Al₂BeTe₄ in I4̄, neutral point defect V_{Al} (site 2 of 2), 35-atom cell, from the pure elements; r2SCAN+D3(BJ); formation enthalpy 2.83 eV
TiZr₄HfN₆ in Pm, neutral point defect V_{Zr} (site 4 of 4), 24-atom cell, from the pure elements; HSE06 hybrid DFT (remark: doubtful: it includes the strain energy of another functional's geometry); formation enthalpy 2.97 eV
Au₂AgCsSe₂ in C2/m, neutral point defect V_{Cs}, 36-atom cell, from the pure elements; r2SCAN meta-GGA; formation enthalpy 3.60 eV
GaTi in P1̄, neutral point defect Gaᵢ, 32-atom cell, Ti-rich; r2SCAN meta-GGA; formation enthalpy 2.58 eV
Au₁₄MnGe in Amm2, neutral point defect V_{Au} (site 5 of 7), 32-atom cell, from the pure elements; DFT (PBEsol); formation enthalpy 0.55 eV
Ir₃Mg in I4/mmm, neutral point defect V_{Ir} (site 1 of 2), 32-atom cell, Ir-rich; HSE06 hybrid DFT (remark: doubtful: it includes the strain energy of another functional's geometry); formation enthalpy 2.73 eV
RhTa₂C in R3̄m, neutral point defect V_{C}, 28-atom cell, from the pure elements; r2SCAN+SOC (remark: doubtful: it includes the strain energy of another functional's geometry); formation enthalpy 2.59 eV
InZnPd₂ in P4/mmm, neutral point defect V_{Zn}, 32-atom cell, from the pure elements; DFT (PBEsol); formation enthalpy 1.68 eV
Zn₂Ag₃La in P6/mmm, neutral point defect V_{Zn}, 36-atom cell, from the pure elements; HSE06 hybrid DFT (remark: doubtful: it includes the strain energy of another functional's geometry); formation enthalpy 0.97 eV
RuTlTeO6 in P312, neutral O interstitial, 27-atom cell, from the pure elements; HSE06 hybrid DFT (remark: doubtful: it includes the strain energy of another functional's geometry); formation enthalpy 2.85 eV
WSSe in Pmma, neutral point defect V_{Se}, 24-atom cell, from the pure elements; rev-vdW-DF2 (remark: doubtful: it includes the strain energy of another functional's geometry); formation enthalpy 2.98 eV
ZrTl₂Se₃ in P2₁/m, neutral point defect V_{Zr}, 24-atom cell, from the pure elements; HSE06 hybrid DFT; formation enthalpy 7.10 eV
MoTaTi₂Si₄ in Pmm2, neutral point defect V_{Mo}, 32-atom cell, from the pure elements; HSE06 hybrid DFT (remark: doubtful: it includes the strain energy of another functional's geometry); formation enthalpy 2.23 eV
Bi₂In₂CuAg in F222, neutral point defect V_{Ag}, 36-atom cell, from the pure elements; r2SCAN+rVV10; formation enthalpy 0.01 eV
Hg₂Cd₂STe₃ in Pmm2, neutral point defect Hg_{Cd} (next to 2 S and 2 Te), 32-atom cell, from the pure elements; r2SCAN meta-GGA; formation enthalpy 0.94 eV
InRh₅Sc₄ in P4/mmm, neutral point defect V_{Rh} (next to 6 Rh and 8 Sc), 40-atom cell, from the pure elements; SevenNet-l3i5 (machine-learned potential); formation enthalpy 2.19 eV
Pt3AuAs8 in R-3, neutral As vacancy (next to 1 As, 1 Au and 2 Pt), 24-atom cell, from the pure elements; SCAN (remark: doubtful: it includes the strain energy of another functional's geometry); formation enthalpy 2.12 eV
PtSn₂Se₆ in P3̄1m, neutral point defect Fᵢ, 27-atom cell, from the pure elements; r2SCAN+SOC (remark: doubtful: it includes the strain energy of another functional's geometry); formation enthalpy -0.80 eV
Y2Zn3Ge in Fmmm, neutral Ge vacancy, 36-atom cell, from the pure elements; r2SCAN+rVV10 (remark: doubtful: it includes the strain energy of another functional's geometry); formation enthalpy 2.81 eV
RuY₆I₁₀ in P1̄, neutral point defect Oᵢ, 34-atom cell, from the pure elements; DFT-LDA (remark: doubtful: it includes the strain energy of another functional's geometry); formation enthalpy -5.52 eV
Pt₂Ta in Immm, neutral point defect Hᵢ, 27-atom cell, Ta-rich; WC (remark: doubtful: it includes the strain energy of another functional's geometry); formation enthalpy 0.29 eV
Fe₃NbLi₄O₁₂ in P2, neutral point defect V_{Fe} (site 3 of 3), 40-atom cell, from the pure elements; HSE06 hybrid DFT (remark: not the ground state; doubtful: it includes the strain energy of another functional's geometry); formation enthalpy 11.84 eV
Fe2Pt3 in Fdd2, neutral Fe-on-Pt antisite (site 1 of 2), 30-atom cell, Pt-rich; DFT (PBEsol); formation enthalpy 0.59 eV
Cu₂PdSc₈ in C2/m, neutral point defect Cu_{Sc} (site 1 of 4), 33-atom cell, from the pure elements; r2SCAN meta-GGA; formation enthalpy 0.30 eV
Y₆SbTe₃S₂ in C2/m, neutral point defect Yᵢ, 36-atom cell, from the pure elements; MACE-MPA-0 (machine-learned potential); formation enthalpy 3.97 eV
Al₃Co₄Fe in P4/mmm, neutral point defect Fe_{Al} (site 1 of 2), 32-atom cell, from the pure elements; DFT (PBEsol); formation enthalpy 1.31 eV
In6AlAs4Sb3 in R3m, neutral In vacancy (site 1 of 6), 42-atom cell, from the pure elements; MACE-MPA-0 (machine-learned potential); formation enthalpy 1.18 eV
SnCd₂GeAs₄ in I4̄2m, neutral point defect Cuᵢ, 32-atom cell, from the pure elements; r2SCAN meta-GGA; formation enthalpy 0.93 eV
calcium fluosilicate in R3̄, neutral point defect V_{Si}, 32-atom cell, from the pure elements; HSE06 hybrid DFT (remark: doubtful: it includes the strain energy of another functional's geometry); formation enthalpy 20.87 eV
Sn₃VS₈ in R3̄m, neutral point defect S_{Sn}, 24-atom cell, from the pure elements; MACE-MPA-0 (machine-learned potential); formation enthalpy 2.91 eV
CaYSe2F in P4/nmm, neutral F vacancy, 30-atom cell, from the pure elements; HSE06 hybrid DFT (remark: doubtful: it includes the strain energy of another functional's geometry); formation enthalpy 4.69 eV
ZrY₂O₅ in C2/c, neutral point defect V_{Y}, 32-atom cell, from the pure elements; r2SCAN meta-GGA; formation enthalpy 13.81 eV